{"formula": "TiW8", "sg": "I4/mmm", "case": "(110) surface, 13.4 Å film", "xc": "DFT (PBEsol)", "electron work function [eV]": 4.88}
{"formula": "Cr3Ta2NbC6", "sg": "P3m1", "case": "Si substituting for C (site 5 of 6), 1 in 24", "xc": "DFT (PBEsol)", "lattice parameter along the a axis [angstrom]": 3.093, "c lattice constant [angstrom]": 14.27, "average distance from the dopant site to its 6 nearest neighbors [angstrom]": 2.152, "relative change in volume per atom [%]": 1.463}
{"formula": "HfRhAl", "sg": "Pnma, No. 62", "case": "Al-site In (InAl), 1 in 8", "xc": "DFT (r2SCAN)", "near-Fermi-level density of states (DOS, window half-width ≈ 0.4 eV) [states/eV per atom]": 0.462}
{"formula": "Au₅Cu₂(001) slab", "sg": "C2/c, No. 15", "case": "7.3 Å film", "xc": "DFT (r2SCAN)", "remark": "doubtful: the cells may differ in a second way, such as a distortion that only some of them made, so their differences needn't come from the stated change", "near-Fermi-level density of states (DOS, window half-width ≈ 0.2 eV) [states/eV per atom]": 0.303}
{"formula": "ordered TaMoSe₂.₅Te₁.₅", "sg": "P3m1, No. 156", "xc": "DFT-LDA", "near-Fermi-level density of states (DOS, window half-width ≈ 0.4 eV) [states/eV per atom]": 0.423, "maximum site-projected spin moment [μB]": 0.000}
{"formula": "ordered Ga₀.₄Al₀.₆N", "sg": "C2/m, No. 12", "xc": "DFT (PBEsol)", "heat of formation [eV atom⁻¹]": -0.86}
{"formula": "TiPd₂", "sg": "I4/mmm, No. 139", "case": "Pd-site Cd (CdPd), 1 in 18", "xc": "DFT (r2SCAN)", "lattice parameter along the a axis [angstrom]": 3.263, "c lattice constant [angstrom]": 8.678, "average distance from the dopant site to its 14 nearest neighbors [angstrom]": 2.919, "relative change in volume per atom [%]": 1.137}
{"formula": "La₈Rh₅Co", "sg": "I-4, No. 82", "xc": "DFT (PBEsol)", "near-Fermi-level density of states (DOS, window half-width ≈ 0.4 eV) [states/eV per atom]": 0.593}
{"formula": "Co₂Ni₃Cu", "sg": "P4/mmm, No. 123", "xc": "DFT-LDA", "magnetic moment per atom [μB/atom]": 0.83}
{"formula": "V₆AuSi", "sg": "Pm-3, No. 200", "case": "neutral missing Si atom (Va_Si), 32-atom cell, from the pure elements", "xc": "SevenNet-l3i5 (machine-learned potential)", "formation energy [eV]": 3.97}
{"formula": "Hf3CSb", "sg": "Cmcm", "xc": "DFT (PBEsol)", "near-Fermi-level density of states (DOS, window half-width ≈ 0.4 eV) [states/eV per atom]": 0.411}
{"formula": "ordered Hg₀.₄Zn₀.₆Se₀.₆Te₀.₄(11-20) slab", "sg": "R3m, No. 160", "case": "6.3 Å film", "xc": "hybrid DFT (HSE06)", "computed E_gap [eV]": 2.03}
{"formula": "Hf₂ZrSnO₈", "sg": "P-42m, No. 111", "xc": "QSGW", "computed E_gap [eV]": 6.60}
{"formula": "Pd8Zn2Sb", "sg": "C2/m", "xc": "PET-OMat-S (machine-learned potential)", "bulk modulus B [GPa]": 141}
{"formula": "La4PdNi", "sg": "P4/mcc", "case": "neutral La vacancy, 24-atom cell, from the pure elements", "xc": "SOGGA", "remark": "doubtful: it includes the strain energy of another functional's geometry", "formation energy [eV]": 1.62}
{"formula": "Ca₃Pd₄Al₄", "sg": "I-42m, No. 121", "case": "neutral missing Al atom (VAl), 33-atom cell, from the pure elements", "xc": "DFT (r2SCAN)", "formation energy [eV]": 1.62}